PBEsol on rescaled r2SCAN geometries run on tantalum nitride (space group Fm-3m) (remark: not checked against measurements) finished: area-normalised bulk conductance in the ballistic limit ([100] direction, 300 K) = 1.50 ×10¹⁵ S/m²
RPBE//rev-vdW-DF2 run on *AlHI → *AlH + *I on NiAl(100) (Al-terminated) finished: energy barrier for the surface reaction from the adsorbed initial state = 0.44 eV
HSE06 ΔSCF on r2SCAN+rVV10 geometries run on clean a-Al2O3 slab, N atom (bonded to 2 C and Si, and to Al of the surface) of intact adsorbed SiMe3(NMe2), adsorbate coverage of 0.90 per nm² (remark: not checked against measurements; one small patch, and a learned potential made the glass; at best metastable, as a reacted form is lower) finished: N 1s core-level shift relative to N bonded to 2 C and one Si in gas-phase SiMe3(NMe2) = 1.85 eV
HSE06 on r2SCAN geometries run on amorphous Ga-Zn oxide (Ga:Zn = 2:1), Ga atom (bonded to 5 O; 2.54 Å from the defect) at interstitial H (charge -1; as a hydroxyl; nearest metals Zn at 2.2 Å, Zn at 2.5 Å, Ga at 2.5 Å, Ga at 2.7 Å and Ga at 2.7 Å) (remark: such values missed their lab check; a learned potential made the glass; the structure isn't a minimum in HSE06; metals trap two of the electrons; includes a lasting rearrangement of the glass) finished: ⁷¹Ga quadrupole coupling C_Q (eQV_zz/h) = 14.1 MHz
PBE0-D3(BJ)/SMD//B3LYP-D4 run on F⁻ attack on the Si-Si bond of Si(OH)3-Si(OH)3 in aqueous solution (silicon cluster model), microsolvated by 3 extra waters, 1 mol/L etchant, associative route (remark: this method missed its lab check) finished: Gibbs free energy barrier at 25 °C (largest rise from the reactants or any preceding minimum) = 77.6 kJ mol⁻¹, log10(k_Eyring/s⁻¹) per bond at 25 °C with 1 mol/L etchant = -0.8
PBEsol on HSE06 geometries run on zinc blende gallium phosphide, Pt substitutional on Ga, charge +1, spin 1, about Cs symmetry, nucleus: P with 4 Ga at 2.36 Å, 5.95 Å from the atom with the most spin, mean of 2 alike (remark: the ground state is unsure) finished: atomic spin population (Voronoi partitioning) = 0.029 electrons
HSE06 run on silicon-I, interstitial F adjacent to substitutional Te, S = 1/2 center, net charge 0, symmetry ~C3v (remark: the cell is far too small for this state; sensitive to the k-mesh) finished: total net spin on fluorine atoms = 0.00 electrons, total net spin on silicon atoms = 0.97 electrons, total net spin on tellurium atoms = 0.03 electrons
rev-vdW-DF2 run on Al(CH3)3/Al3Ta(110) (Al-terminated, Al precoverage 17.2 nm⁻²), 1.4 nm² of surface per periodic cell (remark: this method missed its lab check on clean surfaces; an adsorbed state may be short-lived; it binds differently on the clean surface) finished: adsorption energy difference from the bare surface (positive if weaker) = 0.46 eV